Formula & Space group & Functional & Remark & Formation energy [eV atom⁻¹] \\
\hline
CuSnSbSe3 & P2_1/m & HSE & doubtful: it includes the strain energy of another functional's geometry & -0.27 \\
RhPd8 & I4/mmm & HSE & doubtful: it includes the strain energy of another functional's geometry & 0.04 \\
Zr4Rh4SbAs3 & P-43m & HSE & - & -1.30 \\
TiRhP & P-62m & vdW-DF-cx & doubtful: it includes the strain energy of another functional's geometry & -1.15 \\
InSnBi & F-43m & GGA-PBEsol & - & 0.10 \\
MgPbSSe & P-6m2 & r²SCAN & - & -1.02 \\
CuAgAu2In2Al2Te8 & C2 & PET-OMAD-S (machine-learned potential) & - & -0.20 \\
Ti9Zn3CN2 & P-3m1 & SG4 & doubtful: it includes the strain energy of another functional's geometry & -0.82 \\
KNaPtAs2 & Cmcm & GGA-PBEsol & - & -0.45 \\
NbW3S8 & R-3m & r²SCAN+D3(BJ) & - & -0.82 \\
MgCd3S3Se & Cm & r²SCAN+rVV10 & doubtful: it includes the strain energy of another functional's geometry & -1.01 \\
ScSbSe2S & Pm & rVV10 & - & -1.03 \\
BaSbAsP & C2 & RPA@r²SCAN & - & -0.71 \\
HfTiCu & P4/mmm & HSE & doubtful: it includes the strain energy of another functional's geometry & -0.09 \\
TaPt & Pmma & PET-OMAD-S (machine-learned potential) & - & -0.66 \\
Na2TlPO4 & I-42m & MS0 & - & -2.08 \\